1. ZnKP [P6₃/mmc], (11-20)-oriented surface, 8.1-Å-thick slab: DFT-HSE06 calculated smallest direct gap 2.053 eV
2. CuMgP [F-43m], (110)-oriented surface, 10.2-Å-thick slab: DFT-PBEsol calculated smallest direct gap 0.204 eV
3. cadmium oxide [P6₃/mmc], (0001)-oriented surface, 7.1-Å-thick slab: DFT-HSE06 calculated smallest direct gap 1.721 eV; vs experiment: bulk CdO (rocksalt, Fm-3m): smallest direct gap 2.3 eV (optical band gap)
4. RhNbO4 [P2/c], (001) surface, 5.1 Å film: DFT-HSE06 calculated smallest direct gap 2.327 eV